DFT results

Q: What does r²SCAN, intrinsic part, bands filled at 300 K give for LiPdTl4 [I4/mcm]?
A: The collinear spin Hall conductivity from r2SCAN with spins parallel to the spin current is 548 ħ/e S/cm and the intrinsic spin Hall conductivity calculated with r²SCAN is -9 ħ/e S/cm.

Q: What does r²SCAN, intrinsic part, bands filled at 300 K give for monoclinic Sc<sub>6</sub>SbSe<sub>5</sub> [C2/m]?
A: The collinear spin Hall conductivity from r2SCAN with spins parallel to the spin current is 47 ħ/e S/cm and the intrinsic spin Hall conductivity calculated with r²SCAN is -13 ħ/e S/cm.

Q: What does r²SCAN, intrinsic part, bands filled at 300 K give for orthorhombic Zr<sub>3</sub>GaC [Cmcm]?
A: The collinear spin Hall conductivity from r2SCAN with spins parallel to the spin current is 49 ħ/e S/cm and the intrinsic spin Hall conductivity calculated with r²SCAN is -63 ħ/e S/cm.

Task: estimate the r²SCAN, intrinsic part, bands filled at 300 K result for tetragonal Th<sub>2</sub>Ge [I4/mcm].
Answer: collinear spin Hall conductivity from r2SCAN with spins parallel to the spin current 230 ħ/e S/cm and intrinsic spin Hall conductivity calculated with r²SCAN -327 ħ/e S/cm

Q: What does r²SCAN, intrinsic part, bands filled at 300 K give for Sr5Tl3 [I4/mcm] (remark: without its moments)?
A: The collinear spin Hall conductivity from r2SCAN with spins parallel to the spin current is 184 ħ/e S/cm and the intrinsic spin Hall conductivity calculated with r²SCAN is 420 ħ/e S/cm.

Task: estimate the r²SCAN, intrinsic part, bands filled at 300 K result for orthorhombic HfZr<sub>2</sub>N [Cmc2<sub>1</sub>].
Answer: collinear spin Hall conductivity from r2SCAN with spins parallel to the spin current 190 ħ/e S/cm and intrinsic spin Hall conductivity calculated with r²SCAN -27 ħ/e S/cm

Task: estimate the r²SCAN, intrinsic part, bands filled at 300 K result for LiThAu [P4/nmm].
Answer: collinear spin Hall conductivity from r2SCAN with spins parallel to the spin current 119 ħ/e S/cm and intrinsic spin Hall conductivity calculated with r²SCAN 321 ħ/e S/cm

Task: estimate the r²SCAN, intrinsic part, bands filled at 300 K result for orthorhombic ScSeS [Cmcm].
Answer: collinear spin Hall conductivity from r2SCAN with spins parallel to the spin current 11 ħ/e S/cm and intrinsic spin Hall conductivity calculated with r²SCAN -5 ħ/e S/cm